Simulation summary

Task: estimate the r²SCAN+rVV10 result for lead monosulfide (PbS) (Pnma, no. 62).
Answer: rms displacement along one axis at 0 K (Pb) 0.040 Å and rms displacement along one axis at 0 K (S) 0.058 Å

Task: estimate the r²SCAN+U result for NiO13Te6 (R-3, no. 148).
Answer: rms displacement along one axis at 0 K (Ni) 0.042 Å, rms displacement along one axis at 0 K (Te) 0.035 Å and rms displacement along one axis at 0 K (O) 0.061 Å

Task: estimate the r2SCAN result for cesium beryllium borate fluoride (CsBe2(BO3)F2) (R32, no. 155).
Answer: rms displacement along one axis at 0 K (Cs) 0.050 Å, rms displacement along one axis at 0 K (Be) 0.060 Å, rms displacement along one axis at 0 K (B) 0.053 Å, rms displacement along one axis at 0 K (O) 0.058 Å and rms displacement along one axis at 0 K (F) 0.071 Å

Task: estimate the r²SCAN+U result for Ba2MnO3 (C2/c, no. 15).
Answer: rms displacement along one axis at 0 K (Ba) 0.038 Å, rms displacement along one axis at 0 K (Mn) 0.043 Å and rms displacement along one axis at 0 K (O) 0.066 Å

Task: estimate the r²SCAN+rVV10 result for yellow-phase rubidium triiodoplumbate.
Answer: rms displacement along one axis at 0 K (Rb) 0.062 Å, rms displacement along one axis at 0 K (Pb) 0.042 Å and rms displacement along one axis at 0 K (I) 0.051 Å

Task: estimate the r2SCAN result for Cr6Ge6Sc (Amm2, no. 38).
Answer: rms displacement along one axis at 0 K (Sc) 0.049 Å, rms displacement along one axis at 0 K (Cr) 0.041 Å and rms displacement along one axis at 0 K (Ge) 0.041 Å

Task: estimate the r2SCAN result for Hg2OCl (C2/c).
Answer: rms displacement along one axis at 0 K (Hg) 0.038 Å, rms displacement along one axis at 0 K (O) 0.059 Å and rms displacement along one axis at 0 K (Cl) 0.064 Å

Task: estimate the r2SCAN result for GaO6Sm3 (Cmc2_1, no. 36).
Answer: rms displacement along one axis at 0 K (Sm) 0.031 Å, rms displacement along one axis at 0 K (Ga) 0.037 Å and rms displacement along one axis at 0 K (O) 0.055 Å

Task: estimate the r2SCAN result for CaTi2O4-type magnesium aluminium oxide.
Answer: rms displacement along one axis at 0 K (Mg) 0.052 Å, rms displacement along one axis at 0 K (Al) 0.042 Å and rms displacement along one axis at 0 K (O) 0.049 Å

Q: What does r2SCAN give for Ta5N6 (P63/mcm)?
A: The rms displacement along one axis at 0 K (Ta) is 0.026 Å and the rms displacement along one axis at 0 K (N) is 0.048 Å.

Task: estimate the r2SCAN result for Ruddlesden-Popper Al2La2O7Sr.
Answer: rms displacement along one axis at 0 K (Sr) 0.038 Å, rms displacement along one axis at 0 K (La) 0.031 Å, rms displacement along one axis at 0 K (Al) 0.043 Å and rms displacement along one axis at 0 K (O) 0.056 Å

Task: estimate the r2SCAN result for AgCa2CuF8 (P-1, no. 2).
Answer: rms displacement along one axis at 0 K (Ag) 0.040 Å, rms displacement along one axis at 0 K (Ca) 0.048 Å, rms displacement along one axis at 0 K (Cu) 0.046 Å and rms displacement along one axis at 0 K (F) 0.064 Å

Task: estimate the r2SCAN result for scandium oxysulphide (Sc2O2S) (P6_3/mmc, no. 194).
Answer: rms displacement along one axis at 0 K (Sc) 0.041 Å, rms displacement along one axis at 0 K (O) 0.053 Å and rms displacement along one axis at 0 K (S) 0.046 Å

Q: What does r2SCAN give for AlMgS7Y3 (P6_3, no. 173)?
A: The rms displacement along one axis at 0 K (Y) is 0.042 Å, the rms displacement along one axis at 0 K (Mg) is 0.055 Å, the rms displacement along one axis at 0 K (Al) is 0.051 Å and the rms displacement along one axis at 0 K (S) is 0.051 Å.

Task: estimate the r2SCAN result for Al3INa4O12Si3 (P-43n, no. 218).
Answer: rms displacement along one axis at 0 K (Na) 0.071 Å, rms displacement along one axis at 0 K (Al) 0.045 Å, rms displacement along one axis at 0 K (Si) 0.042 Å, rms displacement along one axis at 0 K (O) 0.061 Å and rms displacement along one axis at 0 K (I) 0.055 Å

Q: What does r2SCAN give for niobium(IV) oxide (NbO2) (P-1, no. 2)?
A: The rms displacement along one axis at 0 K (Nb) is 0.033 Å and the rms displacement along one axis at 0 K (O) is 0.055 Å.